Formula & Symmetry & System & Theory & Remark & Ionization energy [eV] & measured \\
\hline
Ga3AlAs3Sb & Cm & (010) surface, 8.2 Å film & rSCAN & - & 5.24 & - \\
GaAlS3 & C2/m & (100) surface, 7.6 Å film & PBEsol+D3 & - & 6.14 & - \\
In$_{5}$P$_{2}$As$_{2}$Sb(100) slab & I$\bar{4}$m2, #119 & thickness t = 4.3 Å & GGA-PBE & - & 4.63 & - \\
w-InN(10$\bar{1}$0) slab & - & thickness t = 9.2 Å & r²SCAN+rVV10 & - & 5.27 & - \\
In$_{2}$TeSe & P6$_{3}$mc, #186 & 2D sheet, 3-layer & rev-vdW-DF2 & doubtful & 5.06 & - \\
α-quartz SiO$_{2}$(0001) slab & P3$_{1}$21, #152 & thickness t = 12.9 Å & SCAN & - & 8.74 & SiO2 (amorphous): ionisation energy = 9.4 eV \\
BiSbSeTe$_{2}$(010) slab & Cm, #8 & thickness t = 4.2 Å & PBE+D3 & - & 4.50 & - \\
GaAlSb$_{2}$(11$\bar{2}$0) slab & R3m, #160 & thickness t = 13.0 Å & GGA-PBEsol & - & 4.66 & - \\
In$_{2}$GaSbAs$_{2}$(11$\bar{2}$0) slab & P3m1, #156 & thickness t = 6.6 Å & HSE & - & 5.21 & - \\
WS$_{2}$ & - & 2D sheet & GGA-PBE & - & 5.72 & - \\
In$_{2}$PSb(11$\bar{2}$0) slab & P3m1, #156 & thickness t = 8.7 Å & r²SCAN & - & 5.16 & - \\
PbSnTe2 & P4/mmm & (110) surface, 9.7 Å film & HSE06@PBE & - & 4.37 & - \\
Zr3ClF5 & - & sheet & PBEsol+SOC & - & 4.16 & - \\
MoSSe & - & P substituting for S in a sheet, 8.33% P & GGA-PBE & doubtful & 5.55 & - \\
Hg$_{2}$SeTe(11$\bar{2}$0) slab & P3m1, #156 & thickness t = 4.6 Å & GGA-PBE & - & 5.35 & - \\
MoAsF & R3m, #160 & 2D sheet, 1-layer slab & GGA-PBE & doubtful & 5.72 & - \\
CaHCl(11$\bar{2}$0) slab & P6$_{3}$/mmc, #194 & thickness t = 5.8 Å & PBE+D3(BJ) & - & 4.57 & - \\
2H-SnS2 & P-3m1 & sheet, 1 layer & revTPSS & - & 6.83 & SnS2 (P-3m1): ionisation energy = 6.54 eV \\
vacancy-ordered double perovskite Cs$_{2}$SnCl$_{6}$(111) slab & - & thickness t = 6.2 Å & GGA-PBE & - & 6.83 & - \\
Mg4Se3Te & Cm & (010) surface, 8.6 Å film & GGA-PBEsol & - & 6.08 & - \\
β-Ge$_{3}$N$_{4}$(0001) slab & P6$_{3}$/m, #176 & thickness t = 4.7 Å & HSE06@PBE & - & 6.93 & - \\
Al$_{2}$PAs(11$\bar{2}$0) slab & R3m, #160 & thickness t = 7.9 Å & GGA-PBEsol & - & 5.57 & - \\
trigonal Te(0001) slab & P3$_{1}$21, #152 & thickness t = 6.0 Å & PBEsol+SOC & - & 5.60 & Te (P3121): ionisation energy = 4.9 eV (photoemission threshold) \\
K$_{5}$Cl$_{4}$Br(11$\bar{2}$0) slab & R$\bar{3}$m, #166 & thickness t = 9.1 Å & GGA-PBE & - & 5.62 & - \\